With r2SCAN, we obtain for TaHfCAs in No. 187 a permittivity at 633 nm (ε1) of -1.4 and a permittivity at 633 nm (ε2) of 21.

Calculations on Li4Ce3Se8 in R-3m with HSE06 yield a calculated band gap of 1.7 eV.

With r2SCAN, we obtain for Ba2OF2 in No. 72 a hole mass (along c) of 2.9 m_e, a hole mass (along a) of 13 m_e and a hole mass (along b) of 23 m_e.

Calculations on Pd4Mn3Ge in No. 139 with r2SCAN yield an electrons per atom (filled shells, Ge 4p) of 3.1 and a band centre from the Fermi level (filled shells, Ge 4p) of -4.18 eV.

With r2SCAN, we obtain for In4GaSn5 in Cmmm a states at the Fermi level per eV per atom of its element (In 5s) of 0.17, a states at the Fermi level per eV per atom of its element (In 5p) of 0.28, a states at the Fermi level per eV per atom of its element (Ga 4s) of 0.13, a states at the Fermi level per eV per atom of its element (Ga 4p) of 0.28, a states at the Fermi level per eV per atom of its element (Sn 5s) of 0.085 and a states at the Fermi level per eV per atom of its element (Sn 5p) of 0.45.

With r²SCAN+U+rVV10, we obtain for FeOCl in No. 59 a field gradient Vzz (Cl) of -8.50 ×10²¹ V/m², a field gradient's asymmetry (Cl) of 0.24, a quadrupole coupling size (Cl) of 16.8 MHz and a highest NQR line (Cl) of 8.48 MHz.

Calculations on GaCs6As3 in No. 11 with r²SCAN+rVV10 yield a formation energy of -0.6 eV per atom.

Calculations on Zr2TiInC in P4/mmm with r2SCAN yield a plasma frequency of 2.89 eV, a rms Fermi velocity of 3.55 ×10⁵ m/s, a resistivity times mean free path of 22.5 ×10⁻¹⁶ Ω m², a lowest plasma frequency of 2.83 eV, a highest plasma frequency of 2.99 eV and a resistivity times mean free path along best axis of 21.6 ×10⁻¹⁶ Ω m².

Calculations on Ni6Ge2Si in P-62m with r2SCAN yield a mean interband ε2 from 800 to 2500 nm of 28.

Calculations on MnTmCsTe3 in No. 63 with r²SCAN+rVV10 yield a sizes of spin moments without 4f moments (with spin-orbit coupling, Mn) of 4.25 μB.

With r²SCAN+rVV10, we obtain for PaCr2Se6 in No. 12 a plasma frequency of 1.40 eV, a rms Fermi velocity of 2.37 ×10⁵ m/s, a resistivity times mean free path of 62.8 ×10⁻¹⁶ Ω m², a lowest plasma frequency of 0.97 eV, a highest plasma frequency of 1.90 eV and a resistivity times mean free path along best axis of 36.4 ×10⁻¹⁶ Ω m².

Calculations on BiCa3P in No. 11 with r²SCAN with spin–orbit coupling yield a valence spin splitting of 0.00 meV, a valence spin splitting coefficient α of 0.00 eV Å, a conduction spin splitting of 0.00 meV and a conduction spin splitting coefficient α of 0.00 eV Å.